Within r2SCAN shifted to the HSE06 gap + SOC, B3Ba3BrO9Pb2 (space group C2221, orthorhombic) is found to have an a-axis refractive index at 589 nm of 1.99, a refractive index n_b at 589 nm of 1.99 and an index of refraction for c-polarized light (589 nm) of 2.01.
Within r2SCAN+U shifted to the HSE06 gap, Cs2F12Mg3Mo (space group C2/m, monoclinic) is found to have a refractive index at 19° from [001] at a wavelength of 589 nm of 1.50, a refractive index n_b at 589 nm of 1.51 and a refractive index at 589 nm in a direction 53° from the a axis of 1.52.
AuCsO8Se2 (space group C2/m, monoclinic) was studied in r2SCAN shifted to the HSE06 gap, where its refractive index at 31° from [001] at a wavelength of 589 nm equals 1.72, its refractive index n_b at 589 nm equals 1.95 and its refractive index at 589 nm in a direction 56° from the a axis equals 1.98.
potassium dihydrogen phosphate (space group Cc, monoclinic) was studied in r2SCAN shifted to the HSE06 gap, where its refractive index at 589 nm in a direction 8° from the a axis equals 1.51, its index of refraction at 589 nm almost perpendicular to the ab-plane equals 1.51 and its refractive index n_b at 589 nm equals 1.53. Experimentally, KH2PO4 (phase not stated) has a refractive index of 1.5095 (in the basal plane, tetragonal paraelectric phase).
Cl6Fe2Fr (space group C2, monoclinic) was studied in r2SCAN+U+rVV10 shifted to the HSE06 gap, where its refractive index at 589 nm in a direction 17° from the a axis equals 1.77, its refractive index at 27° from [001] at a wavelength of 589 nm equals 1.81 and its refractive index n_b at 589 nm equals 1.82.
double perovskite Ca2LaNbO6 was studied in r2SCAN shifted to the HSE06 gap, where its refractive index at 47° from [001] at a wavelength of 589 nm equals 2.05, its refractive index at 589 nm in a direction 12° from the a axis equals 2.09 and its refractive index n_b at 589 nm equals 2.09.
C6H6N4O4 (space group Cc, monoclinic) was studied in r2SCAN+rVV10 shifted to the HSE06 gap, where its refractive index at 589 nm in a direction 27° from the a axis equals 1.61, its refractive index at 60° from [001] at a wavelength of 589 nm equals 2.72 and its refractive index n_b at 589 nm equals 3.47.
Within r2SCAN+rVV10 shifted to the HSE06 gap, Na5SbS4Cl2 (space group Amm2) is found to have an a-axis refractive index at 589 nm of 1.90, a refractive index n_b at 589 nm of 1.93 and an index of refraction for c-polarized light (589 nm) of 1.95.
Within r2SCAN shifted to the HSE06 gap + SOC, Cs2Pb2Se2Te (space group C2/m, monoclinic) is found to have a refractive index at 22° from [001] at a wavelength of 589 nm of 2.54, a refractive index n_b at 589 nm of 3.02 and a refractive index at 589 nm in a direction 50° from the a axis of 3.57.
AsCdGeP (space group I212121, orthorhombic) was studied in r2SCAN shifted to the HSE06 gap, where its a-axis refractive index at 589 nm equals 4.20, its refractive index n_b at 589 nm equals 4.17 and its index of refraction for c-polarized light (589 nm) equals 4.37.
MgMn2O6W (space group P21/c, monoclinic) was studied in r2SCAN+U shifted to the HSE06 gap, where its refractive index at 589 nm in a direction 56° from the a axis equals 2.25, its refractive index n_b at 589 nm equals 2.29 and its refractive index at 22° from [001] at a wavelength of 589 nm equals 2.31.
HfO4V (space group P2/c, monoclinic) was studied in r2SCAN+U shifted to the HSE06 gap, where its refractive index n_b at 589 nm equals 2.27, its refractive index at 12° from [001] at a wavelength of 589 nm equals 2.28 and its refractive index at 589 nm in a direction 18° from the a axis equals 2.42.
Within r2SCAN shifted to the HSE06 gap, La2S5Sn (space group Pbam, orthorhombic) is found to have an a-axis refractive index at 589 nm of 3.09, a refractive index n_b at 589 nm of 3.02 and an index of refraction for c-polarized light (589 nm) of 3.01.
Within r2SCAN+U shifted to the HSE06 gap, F3FrMn (space group R-3m, rhombohedral) is found to have an ordinary refractive index at 589 nm of 1.58 and an index of refraction for c-polarized light (589 nm) of 1.59.
F8In2K (space group C2/m, monoclinic) was studied in r2SCAN shifted to the HSE06 gap, where its refractive index n_b at 589 nm equals 1.53, its refractive index at 589 nm in a direction 29° from the a axis equals 1.53 and its refractive index at 24° from [001] at a wavelength of 589 nm equals 1.82.
Within r2SCAN shifted to the HSE06 gap, Cu3S3Sc (space group R-3, rhombohedral) is found to have an ordinary refractive index at 589 nm of 3.41 and an index of refraction for c-polarized light (589 nm) of 3.82.
BeCl3In (space group C2/m, monoclinic) was studied in r2SCAN+rVV10 shifted to the HSE06 gap, where its refractive index at 13° from [001] at a wavelength of 589 nm equals 1.98, its refractive index at 589 nm in a direction 16° from the a axis equals 2.01 and its refractive index n_b at 589 nm equals 2.02.
Ba2CdO2Se2Zn (space group P3m1, trigonal) was studied in r2SCAN shifted to the HSE06 gap, where its ordinary refractive index at 589 nm equals 2.40 and its index of refraction for c-polarized light (589 nm) equals 2.16.
KNa3Pa2S6 (space group C2/m, monoclinic) was studied in r2SCAN shifted to the HSE06 gap, where its refractive index at 22° from [001] at a wavelength of 589 nm equals 2.15, its refractive index for 589 nm light polarised at an angle of 27° to the b-axis equals 2.38 and its refractive index at 589 nm in a direction 42° from the a axis equals 2.48.
Bi2Ni4Sb2Zr3 (space group I-42m, tetragonal) was studied in r2SCAN shifted to the HSE06 gap, where its ordinary refractive index at 589 nm equals 5.15 and its index of refraction for c-polarized light (589 nm) equals 4.47.
BaGd2O4 (space group Pnma) was studied in r2SCAN shifted to the HSE06 gap, where its a-axis refractive index at 589 nm equals 2.02, its refractive index n_b at 589 nm equals 2.05 and its index of refraction for c-polarized light (589 nm) equals 2.03.
CrI6K2Tl (space group R-3, rhombohedral) was studied in r2SCAN+U+rVV10 shifted to the HSE06 gap, where its ordinary refractive index at 589 nm equals 2.50 and its index of refraction for c-polarized light (589 nm) equals 2.80.
K4AgBr6 (space group P4/mnc) was studied in r2SCAN+rVV10 shifted to the HSE06 gap, where its ordinary refractive index at 589 nm equals 1.15 and its index of refraction for c-polarized light (589 nm) equals 0.11.
Sm(NH2SO3)3·2H2O (space group P-1, triclinic) was studied in r2SCAN+rVV10 shifted to the HSE06 gap, where its refractive index at 589 nm in a direction 30° from the a axis equals 1.60, its refractive index for 589 nm light polarised at an angle of 50° to the b-axis equals 1.62 and its refractive index at 18° from [001] at a wavelength of 589 nm equals 1.63.